Computed values

According to r²SCAN+rVV10, the band of the symmetric Ru-O stretch of O bonded to Mo and two Ru (one mode per cell) at the reacting site after the step MoO2Cl2 → MoO2Cl* + Cl* on Ru(0001), with a quarter layer of O in hcp hollows (2×2) (1.0 nm² cell) (remark: such values missed their lab check in r2SCAN+rVV10; the product may have lower forms) has a harmonic wavenumber of 435 cm-1.